Computed values

A C atom (in C8H19HfN2; bonded to 2 H, N and C; one of 3 alike) of the adsorbed product of the step O-Hf(NEt2)3* → O-Hf(NEt2)(NEtCHMe)* + HNEt2 (earlier: Hf(NEt2)4 binds at O-H and loses NEt2 as HNEt2) on α-cristobalite SiO2(101) with 4.9 Q³ silanols/nm² (coverage 0.61 per nm²) was studied in r2SCAN ΔSCF on r2SCAN+rVV10 geometries (remark: not checked against measurements; the product may have lower forms), where its core-level C 1s binding-energy shift (relative to C bonded to 2 H, N and C in gaseous Hf(NEt2)4, a mean over 8 such atoms) equals -0.06 eV, its initial-state part of the C 1s shift (relative to C bonded to 2 H, N and C in gaseous Hf(NEt2)4, a mean over 8 such atoms) equals 0.30 eV and its final-state (screening) part of the C 1s shift (relative to C bonded to 2 H, N and C in gaseous Hf(NEt2)4, a mean over 8 such atoms) equals -0.36 eV.
A C atom (bonded to H and 2 C, and to Hf of the surface; one of 2 alike) of intact adsorbed Ru(EtCp)2 on clean monoclinic HfO2(001) slab (coverage 0.95 per nm²) was studied in HSE06 ΔSCF on r2SCAN+rVV10 geometries (remark: not checked against measurements; the surface is metastable, as it has a lower form; partly dissociated, with a bond stretched by over 18%; a bond of the surface opens), where its core-level C 1s binding-energy shift (relative to C bonded to H, 2 C and Ru in gaseous Ru(EtCp)2, a mean over 2 such atoms) equals -0.01 eV.